DFT results

bare amorphous Al2O3, ligand transfer O* + Hhfac → O-H* + hfac*, which hands hfac to a top Al atom (originally bonded to 3 O), 1.11 nm² cell by r2SCAN+rVV10 (remark: one patch of a glass that a learned potential made) → new O–Al bond length in the product 1.87 Å, new H–O bond length in the product 0.96 Å